Calculated properties

compound  symmetry  theory  result
Hf$_{4}$BN$_{2}$  Cmcm  r2SCAN  Drude plasma frequency calculated with r2SCAN 3.18 eV; electrical resistivity of a square nanowire 8 nm wide at 300 K (r2SCAN) 58.7 μΩ·cm; phonon-limited resistivity at 77 K from the Ziman formula (r2SCAN) 6.30 μΩ·cm; Drude momentum relaxation time at T = 300 K calculated with r²SCAN 10.2 fs; phonon-limited temperature coefficient of resistivity α (300 K) 0.409 % per K; resistivity anisotropy ρ$_{max}$/ρ$_{min}$ (r2SCAN) 1.67
Rh$_{4}$SrSi$_{3}$  P4/mmm  r2SCAN  Drude plasma frequency calculated with r2SCAN 4.25 eV; electrical resistivity of a square nanowire 8 nm wide at 300 K (r2SCAN) 31.8 μΩ·cm; phonon-limited resistivity at 77 K from the Ziman formula (r2SCAN) 2.34 μΩ·cm; Drude momentum relaxation time at T = 300 K calculated with r²SCAN 16.7 fs; r2SCAN phonon-limited TCR at 300 K 0.377 % per K; resistivity anisotropy ρ$_{max}$/ρ$_{min}$ (r2SCAN) 1.04
WTa  Cmmm  the bands' velocities (r²SCAN, with PBEsol's spin-orbit correction)  Drude plasma frequency calculated with r2SCAN 7.48 eV
In3SbTe2  Immm  the bands' velocities (r²SCAN, with PBEsol's spin-orbit correction)  Drude plasma frequency calculated with r2SCAN 5.66 eV
Mo$_{4}$ZrHf  F$\bar{4}$3m  r2SCAN  Drude plasma frequency calculated with r2SCAN 5.12 eV; electrical resistivity of a square nanowire 8 nm wide at 300 K (r2SCAN) 28.4 μΩ·cm; phonon-limited resistivity at 77 K from the Ziman formula (r2SCAN) 1.66 μΩ·cm; Drude momentum relaxation time at T = 300 K calculated with r²SCAN 14.8 fs; r2SCAN phonon-limited TCR at 300 K 0.371 % per K; resistivity anisotropy ρ$_{max}$/ρ$_{min}$ (r2SCAN) 1.00
KNa2  P-3m1  r2SCAN  Drude plasma frequency calculated with r2SCAN 4.57 eV; phonon-limited electrical resistivity at 77 K from the Ziman formula 2.50 μΩ·cm; Drude momentum relaxation time at T = 300 K calculated with r²SCAN 21.1 fs; r2SCAN phonon-limited TCR at 300 K 0.340 % per K; resistivity anisotropy ρ$_{max}$/ρ$_{min}$ (r2SCAN) 1.10; minimum over directions of the r2SCAN phonon-limited resistivity ρ at 300 K 10.41 μΩ·cm
AlPtCa  Pnma  the bands' velocities (r²SCAN, with PBEsol's spin-orbit correction)  Drude plasma frequency calculated with r2SCAN 3.53 eV
Zn$_{5}$Ca  P6/mmm  r2SCAN  Drude plasma frequency calculated with r2SCAN 6.30 eV; electrical resistivity of a square nanowire 8 nm wide at 300 K (r2SCAN) 17.4 μΩ·cm; phonon-limited resistivity at 77 K from the Ziman formula (r2SCAN) 2.24 μΩ·cm; Drude momentum relaxation time at T = 300 K calculated with r²SCAN 10.1 fs; r2SCAN phonon-limited TCR at 300 K 0.352 % per K; resistivity anisotropy ρ$_{max}$/ρ$_{min}$ (r2SCAN) 1.53
InPd$_{8}$Te$_{2}$  C2/m  r2SCAN  Drude plasma frequency calculated with r2SCAN 3.93 eV; electrical resistivity of a square nanowire 8 nm wide at 300 K (r2SCAN) 23.4 μΩ·cm; phonon-limited resistivity at 77 K from the Ziman formula (r2SCAN) 4.21 μΩ·cm; electron mean free time in the Drude model at 300 K 15.42 fs; r2SCAN phonon-limited TCR at 300 K 0.346 % per K; resistivity anisotropy ρ$_{max}$/ρ$_{min}$ (r2SCAN) 3.83
Y5Sn4  Cmce  r2SCAN  Drude plasma frequency calculated with r2SCAN 2.38 eV; electrical resistivity of a square nanowire 8 nm wide at 300 K (r2SCAN) 65.1 μΩ·cm; phonon-limited resistivity at 77 K from the Ziman formula (r2SCAN) 11.12 μΩ·cm; Drude momentum relaxation time at T = 300 K calculated with r²SCAN 14.3 fs; r2SCAN phonon-limited TCR at 300 K 0.351 % per K; resistivity anisotropy ρ$_{max}$/ρ$_{min}$ 4.30
PaIr3  Pm-3m  the bands' velocities (r²SCAN, with PBEsol's spin-orbit correction)  Drude plasma frequency calculated with r2SCAN 5.39 eV
ZrAuCd  P63/mmc  r2SCAN  Drude plasma frequency calculated with r2SCAN 4.11 eV; electrical resistivity of a square nanowire 8 nm wide at 300 K (r2SCAN) 29.4 μΩ·cm; phonon-limited resistivity at 77 K from the Ziman formula (r2SCAN) 6.47 μΩ·cm; electron mean free time in the Drude model at 300 K 9.03 fs; r2SCAN phonon-limited TCR at 300 K 0.347 % per K; resistivity anisotropy ρ$_{max}$/ρ$_{min}$ (r2SCAN) 2.39